Q: What does RPA, on RPBE's structures give for a (111)-oriented surface of fcc hafnium (sites: 1)?
A: The RPA adsorption energy of S is -3.45 eV.

Q: What does RPA, on RPBE's structures give for a (001)-oriented surface of AlZn$_3$Rh$_4$ (space group P4/mmm) (sites: 1)?
A: The RPA adsorption energy of S is -2.51 eV.